First-principles data

Task: estimate the r²SCAN result for LaO3Sb [R3m, No. 160].
Answer: Voigt–Reuss–Hill shear modulus 15.00 GPa, VRH Young's modulus 41.05 GPa, frequency of the highest optical mode at Γ in the computed cell 713.3 cm^-1, ν_H 0.368, longitudinal wave speed c_L in a polycrystal 3.797 km s⁻¹ and aggregate shear-wave velocity V_S 1.736 km s⁻¹

Q: What does MACE-MPA-0 (machine-learned potential) give for GeLu4O14Si3 [Pm, No. 6]?
A: The Voigt–Reuss–Hill shear modulus is 64.74 GPa, the VRH Young's modulus is 163.4 GPa, the ν_H is 0.262, the longitudinal wave speed c_L in a polycrystal is 5.596 km s⁻¹, the aggregate shear-wave velocity V_S is 3.178 km s⁻¹ and the Debye temperature (elastic) is 450.5 K.

Task: estimate the PET-OMAD-S (machine-learned potential) result for AlInO3 [R-3, No. 148].
Answer: Voigt–Reuss–Hill shear modulus 92.89 GPa, VRH Young's modulus 240.1 GPa, single-crystal elastic constant C11 344.9 GPa, single-crystal elastic constant C12 147.9 GPa, single-crystal elastic constant C13 111.4 GPa and single-crystal elastic constant C33 312.7 GPa

Q: What does PET-OMat-S (machine-learned potential) give for MgSSeTe2Zn3 [Pm, No. 6]?
A: The Voigt–Reuss–Hill shear modulus is 19.82 GPa, the VRH Young's modulus is 51.92 GPa, the ν_H is 0.310, the longitudinal wave speed c_L in a polycrystal is 3.968 km s⁻¹, the aggregate shear-wave velocity V_S is 2.083 km s⁻¹ and the Debye temperature (elastic) is 232.2 K.

Q: What does MACE-MPA-0 (machine-learned potential) give for BiCsS2 [R3m, No. 160]?
A: The Voigt–Reuss–Hill shear modulus is 17.56 GPa, the VRH Young's modulus is 45.17 GPa, the single-crystal elastic constant C11 is 55.97 GPa, the single-crystal elastic constant C12 is 23.27 GPa, the single-crystal elastic constant C13 is 22.42 GPa and the single-crystal elastic constant C33 is 69.88 GPa.

Q: What does r²SCAN give for Cu3TaS2Te2 [Cmm2]?
A: The Voigt–Reuss–Hill shear modulus is 24.90 GPa, the VRH Young's modulus is 61.32 GPa, the ν_H is 0.231, the longitudinal wave speed c_L in a polycrystal is 3.421 km s⁻¹ and the aggregate shear-wave velocity V_S is 2.022 km s⁻¹.

Q: What does PET-OMat-S (machine-learned potential) give for C2CsGaS6 [R-3, No. 148]?
A: The Voigt–Reuss–Hill shear modulus is 8.68 GPa, the VRH Young's modulus is 22.91 GPa, the single-crystal elastic constant C11 is 48.83 GPa, the single-crystal elastic constant C12 is 11.92 GPa, the single-crystal elastic constant C13 is 11.52 GPa and the single-crystal elastic constant C33 is 28.37 GPa.

Q: What does DFT-LDA give for Al2AsIn2Sb3 [P-4m2, No. 115]?
A: The Voigt–Reuss–Hill shear modulus is 27.36 GPa, the VRH Young's modulus is 70.55 GPa, the single-crystal elastic constant C11 is 99.03 GPa, the single-crystal elastic constant C12 is 26.91 GPa and the single-crystal elastic constant C13 is 43.29 GPa.

Task: estimate the PET-OMAD-S (machine-learned potential) result for Ag3CuSc4 [Im-3m, No. 229].
Answer: Voigt–Reuss–Hill shear modulus 33.92 GPa, VRH Young's modulus 90.07 GPa, frequency of the highest optical mode at Γ in the computed cell 228.7 cm^-1, energy relative to the composition-weighted average of ScAg and ScCu in their Pm-3m forms 19.54 meV per atom, ν_H 0.328 and longitudinal wave speed c_L in a polycrystal 4.583 km s⁻¹

Q: What does PBEsol0 give for Al2As2CdO2Zn [P21, No. 4]?
A: The Voigt–Reuss–Hill shear modulus is 30.74 GPa, the VRH Young's modulus is 82.53 GPa, the frequency of the highest optical mode at Γ in the computed cell is 685.3 cm^-1, the energy relative to the composition-weighted average of ZnAlAsO and CdAlAsO in their Pca21 forms is -2.179 meV per atom, the ν_H is 0.342 and the longitudinal wave speed c_L in a polycrystal is 5.054 km s⁻¹.

Q: What does MACE-MPA-0 (machine-learned potential) give for RuCo8 [I4/mmm]?
A: The Voigt–Reuss–Hill shear modulus is 106.3 GPa, the VRH Young's modulus is 271.2 GPa, the single-crystal elastic constant C11 is 366.6 GPa, the single-crystal elastic constant C12 is 84.30 GPa, the single-crystal elastic constant C13 is 153.9 GPa and the single-crystal elastic constant C33 is 295.1 GPa.

Task: estimate the GGA-PBEsol result for As2BaCa [P-6m2, No. 187].
Answer: Voigt–Reuss–Hill shear modulus 23.98 GPa, VRH Young's modulus 60.70 GPa, single-crystal elastic constant C11 72.97 GPa, single-crystal elastic constant C12 34.44 GPa, single-crystal elastic constant C13 25.08 GPa and single-crystal elastic constant C33 74.03 GPa

Task: estimate the PET-OMAD-S (machine-learned potential) result for HgP4Sn2Zn [I-4, No. 82].
Answer: Voigt–Reuss–Hill shear modulus 32.66 GPa, VRH Young's modulus 84.42 GPa, single-crystal elastic constant C11 95.52 GPa, single-crystal elastic constant C12 54.08 GPa, single-crystal elastic constant C13 53.65 GPa and single-crystal elastic constant C33 96.55 GPa

Task: estimate the PET-OMat-S (machine-learned potential) result for HfNbTiN3 [P312].
Answer: Voigt–Reuss–Hill shear modulus 121.6 GPa, VRH Young's modulus 315.1 GPa, single-crystal elastic constant C11 387.0 GPa, single-crystal elastic constant C12 151.2 GPa, single-crystal elastic constant C13 190.0 GPa and single-crystal elastic constant C33 499.1 GPa

Q: What does GGA-PBEsol give for Ga3AlAs2Sb2 [P3m1]?
A: The Voigt–Reuss–Hill shear modulus is 33.70 GPa, the VRH Young's modulus is 85.03 GPa, the single-crystal elastic constant C11 is 108.0 GPa, the single-crystal elastic constant C12 is 40.61 GPa, the single-crystal elastic constant C13 is 27.41 GPa and the single-crystal elastic constant C33 is 128.5 GPa.

Q: What does MACE-MPA-0 (machine-learned potential) give for AlCHfTa [P-6m2, No. 187]?
A: The Voigt–Reuss–Hill shear modulus is 97.02 GPa, the VRH Young's modulus is 242.5 GPa, the single-crystal elastic constant C11 is 309.0 GPa, the single-crystal elastic constant C12 is 109.5 GPa, the single-crystal elastic constant C13 is 98.83 GPa and the single-crystal elastic constant C33 is 235.1 GPa.

Q: What does MACE-MPA-0 (machine-learned potential) give for Pb2GeSiTe8 [C2/m]?
A: The Voigt–Reuss–Hill shear modulus is 7.93 GPa, the VRH Young's modulus is 21.76 GPa, the ν_H is 0.372, the longitudinal wave speed c_L in a polycrystal is 2.517 km s⁻¹, the aggregate shear-wave velocity V_S is 1.135 km s⁻¹ and the Debye temperature (elastic) is 117.0 K.

Q: What does SevenNet-0 (machine-learned potential) give for TaTiN2 [P31m]?
A: The Voigt–Reuss–Hill shear modulus is 75.68 GPa, the VRH Young's modulus is 206.9 GPa, the single-crystal elastic constant C11 is 345.8 GPa, the single-crystal elastic constant C12 is 230.4 GPa, the single-crystal elastic constant C13 is 185.6 GPa and the single-crystal elastic constant C33 is 439.6 GPa.

Task: estimate the PET-OMat-S (machine-learned potential) result for AuGa3Sc3Si2 [P-62m, No. 189].
Answer: Voigt–Reuss–Hill shear modulus 22.85 GPa, VRH Young's modulus 63.16 GPa, single-crystal elastic constant C11 106.6 GPa, single-crystal elastic constant C12 89.15 GPa, single-crystal elastic constant C13 64.79 GPa and single-crystal elastic constant C33 157.6 GPa

Task: estimate the PET-OMat-S (machine-learned potential) result for CaSnTe2 [P4/mmm].
Answer: Voigt–Reuss–Hill shear modulus 21.22 GPa, VRH Young's modulus 53.68 GPa, single-crystal elastic constant C11 66.08 GPa, single-crystal elastic constant C12 37.54 GPa, single-crystal elastic constant C13 9.82 GPa and single-crystal elastic constant C33 95.89 GPa

Task: estimate the PET-MAD-S 1.6 (machine-learned potential) result for Ag5In [R32, No. 155].
Answer: Voigt–Reuss–Hill shear modulus 27.08 GPa, VRH Young's modulus 72.82 GPa, single-crystal elastic constant C11 119.3 GPa, single-crystal elastic constant C12 69.33 GPa, single-crystal elastic constant C13 49.90 GPa and single-crystal elastic constant C33 126.3 GPa

Task: estimate the PET-OMat-S (machine-learned potential) result for Hf2NiRu [P4/mmm, No. 123].
Answer: Voigt–Reuss–Hill shear modulus 57.97 GPa, VRH Young's modulus 155.9 GPa, single-crystal elastic constant C11 262.2 GPa, single-crystal elastic constant C12 110.6 GPa, single-crystal elastic constant C13 135.7 GPa and single-crystal elastic constant C33 215.3 GPa

Q: What does PET-OMat-S (machine-learned potential) give for Ga3SiY4 [Cm, No. 8]?
A: The Voigt–Reuss–Hill shear modulus is 46.30 GPa, the VRH Young's modulus is 114.0 GPa, the frequency of the highest optical mode at Γ in the computed cell is 275.6 cm^-1, the energy relative to the composition-weighted average of YGa and YSi in their Cmcm forms is -11.22 meV per atom, the ν_H is 0.231 and the longitudinal wave speed c_L in a polycrystal is 5.029 km s⁻¹.

Task: estimate the GGA-PBEsol result for Cd3ZnTe4 [P-4m2].
Answer: Voigt–Reuss–Hill shear modulus 16.08 GPa, VRH Young's modulus 42.97 GPa, single-crystal elastic constant C11 68.99 GPa, single-crystal elastic constant C12 24.54 GPa and single-crystal elastic constant C13 37.13 GPa